| Formula | Space group | System | Theory | Result | experiment |
|---|---|---|---|---|---|
| Sc3Ti2Sn3 | P63/mcm | - | r²SCAN | net magnetic moment 0.37 μB/atom | - |
| InI | Pm-3m | - | HSEsol | net magnetic moment 0.00 μB/atom | - |
| TiCl<sub>3</sub> | C2/m | - | r2SCAN+U+rVV10 | net magnetic moment 0.00 μB/atom | - |
| PbThO<sub>2</sub>(TeO<sub>3</sub>) | Cm | - | r2SCANh | formation energy -2.27 eV/atom | - |
| SrTiF<sub>6</sub> | R-3m | - | PBE0 | net magnetic moment 0.00 μB/atom | - |
| RbBaNbO4 | P-3m1 | - | GGA-PBE | calculated least direct gap 4.10 eV | - |
| cubic CsK<sub>2</sub>Sb | - | - | r²SCAN | density 3.43 g/cm³; energy above competing phases -25 meV/atom; cohesive energy 1.80 eV/atom | - |
| Lu2O2S | P-3m1 | - | DD-RSH-CAM with spin-orbit coupling | calculated excess of the least direct gap over the band gap by DD-RSH-CAM 0.07 eV | - |
| Ba<sub>4</sub>Ir<sub>5</sub>Cd | C2/m | - | r²SCAN | largest atomic moment 0.40 μB; magnetisation 0.00 T; size of the spin polarisation at Fermi level 0.0 %; lead of parallel spins over the best other order -3 meV per magnetic atom | - |
| SrCu2Sn2 | I4/mmm | - | r²SCAN | formation energy -0.35 eV/atom | - |
| SrB<sub>6</sub> | Pm-3m | - | GGA-PBE | formation energy -0.45 eV/atom | formation enthalpy -50.4 kcal/mol (298 K) |
| ScNbN<sub>2</sub> | R-3m | - | r²SCAN | density 6.32 g/cm³; energy above competing phases 139 meV/atom; cohesive energy 6.74 eV/atom; states at Fermi level 0.36 per eV per atom | - |
| GeH<sub>4</sub> | I2<sub>1</sub>3 | - | r2SCAN+rVV10 | formation energy 0.14 eV/atom | - |
| Ni2TlBi2Sb | P63/mmc | no spin | r²SCAN | density 10.03 g/cm³; cohesive energy 3.16 eV/atom; states at Fermi level 0.427 per eV per atom | - |
| KMnF<sub>6</sub> | C2/m | - | r2SCAN+U fit to orders, mean field | mean-field Curie temperature by the fit to orders 43 K | - |
| Ca<sub>2</sub>ZnAl<sub>2</sub>N<sub>4</sub> | P6<sub>3</sub>/mmc | - | HSE | calculated band gap 1.96 eV | - |
| Ti<sub>8</sub>C<sub>5</sub> | R-3m | - | r²SCAN | volume 12.4 Å³/atom | - |
| IrF<sub>3</sub> | R-3c | no spin | r²SCAN | calculated least direct gap 1.80 eV | - |
| (211) Ta<sub>2</sub>Si surface | I4/mcm | - | r²SCAN | surface energy 2.72 J/m2 | - |
| HfFe<sub>2</sub>P<sub>2</sub> | Pnma | - | r²SCAN | net magnetic moment 0.00 μB/atom | - |
| Rb<sub>2</sub>Al<sub>2</sub>H<sub>3</sub> | Pmma | - | r²SCAN | net magnetic moment 0.00 μB/atom | - |
| MgAlCrO<sub>4</sub> | Imma | element: Cr | PBEsol+U+V (U and V by linear response) | largest moment of an atom by PBEsol+U+V 2.49 μB | - |
| HfRuAl | Pnma | - | r²SCAN | net magnetic moment 0.00 μB/atom | - |
| U3P2S2 | I-4 | - | r²SCAN | volume 21.1 Å³/atom | - |
| La<sub>3</sub>AgSiS<sub>7</sub> | P6<sub>3</sub> | - | HSE | net magnetic moment 0.00 μB/atom | - |
| Na<sub>3</sub>RhH<sub>6</sub> | P2<sub>1</sub>/c | - | r²SCAN | formation energy -0.39 eV/atom | - |
| HfTaMoRe<sub>3</sub> | P-3m1 | - | r²SCAN | formation energy -0.23 eV/atom | - |
| Hf<sub>2</sub>MnFe | P4/mmm | - | r²SCAN | net magnetic moment 0.34 μB/atom | - |
| YScMn<sub>4</sub> | F-43m | - | r²SCAN | volume 18.9 Å³/atom | - |
| HfWIr2Si2 | P21/m | - | r²SCAN | volume 14.8 Å³/atom | - |
| Mg<sub>4</sub>Bi<sub>3</sub> | P6<sub>3</sub>/mmc | - | GGA-PBE | volume 28.8 Å³/atom | - |
| VTcCl6 | P-31m | - | r2SCAN+U | volume 26.0 Å³/atom | - |